Simulation summary

- scandium tin boride Sc3SnB4 in Pmmm: DFT-PBE modulus of rigidity (G) 102 GPa, Young's modulus (Y) 242 GPa
- vanadium platinum silicide VPtSi in Pnma: DFT (r2SCAN) modulus of rigidity (G) 101.7 GPa, Young's modulus (Y) 257 GPa
- lanthanum iron nitride La2Fe2N5 in P4/mmm: DFT (r2SCAN) modulus of rigidity (G) 83 GPa, Young's modulus (Y) 215 GPa
- intermetallic Y2MgCu2 in P4/mbm: DFT (r2SCAN) modulus of rigidity (G) 12.6 GPa, Young's modulus (Y) 35 GPa
- Gd2Au2Sn in P4/mbm: DFT (r2SCAN) modulus of rigidity (G) 33 GPa, Young's modulus (Y) 88 GPa
- cesium copper cadmium telluride CsCuCdTe2 in Cmme: r²SCAN+rVV10 modulus of rigidity (G) 9 GPa, Young's modulus (Y) 23 GPa
- intermetallic Pd2AgCd3 in P4/mmm: DFT (r2SCAN) modulus of rigidity (G) 25 GPa, Young's modulus (Y) 70 GPa
- gadolinium yttrium boride GdYB8 in Cmmm: DFT (r2SCAN) modulus of rigidity (G) 152 GPa, Young's modulus (Y) 357 GPa
- Na2PtO2 in Immm: r²SCAN+rVV10 modulus of rigidity (G) 32 GPa, Young's modulus (Y) 85 GPa
- CaAu2Ga2 in I4/mmm: DFT (r2SCAN) modulus of rigidity (G) 16 GPa, Young's modulus (Y) 46 GPa
- NaB3CN2 in Pm, no spin: DFT (r2SCAN) modulus of rigidity (G) 65 GPa, Young's modulus (Y) 161 GPa
- Gd2Ru6BC in Fm-3m: DFT (r2SCAN) modulus of rigidity (G) 112 GPa, Young's modulus (Y) 287 GPa
- SrRh4SnAs2 in P4/mmm, no spin: DFT (r2SCAN) modulus of rigidity (G) 52 GPa, Young's modulus (Y) 133 GPa
- Sr3MgTa2O9 in P-3m1: DFT (r2SCAN) modulus of rigidity (G) 95 GPa, Young's modulus (Y) 236 GPa
- elpasolite Cs2KVF6: r²SCAN+U modulus of rigidity (G) 19 GPa, Young's modulus (Y) 49 GPa
- SrZrN2 in R-3m: r²SCAN+rVV10 modulus of rigidity (G) 119 GPa, Young's modulus (Y) 289 GPa
- NbSiN3 in P3m1: r²SCAN+rVV10 modulus of rigidity (G) 59.5 GPa, Young's modulus (Y) 150 GPa
- calcium beryllium osmium nitride Ca2BeOsN4 in I-4, spin-paired calculation: r²SCAN+rVV10 modulus of rigidity (G) 60 GPa, Young's modulus (Y) 157 GPa
- calcite-type GaBO3: DFT-PBE modulus of rigidity (G) 98.4 GPa, Young's modulus (Y) 250 GPa
- praseodymium iron cobalt silicide Pr2Fe3Co6Si9 in I4/mmm: DFT (r2SCAN) modulus of rigidity (G) 112 GPa, Young's modulus (Y) 277 GPa
- francium cadmium nickel fluoride Fr2CdNiF6 in Fm-3m: r²SCAN+U modulus of rigidity (G) 34 GPa, Young's modulus (Y) 89 GPa
- magnesium manganese telluride Mg3MnTe4 in P-4m2: r²SCAN+rVV10 modulus of rigidity (G) 13 GPa, Young's modulus (Y) 35 GPa
- intermetallic Yb3Mg3GaAl2 in P-62m: DFT (r2SCAN) modulus of rigidity (G) 20 GPa, Young's modulus (Y) 53 GPa
- Rb3Pt4In3 in Cmmm: DFT (r2SCAN) modulus of rigidity (G) 13 GPa, Young's modulus (Y) 37 GPa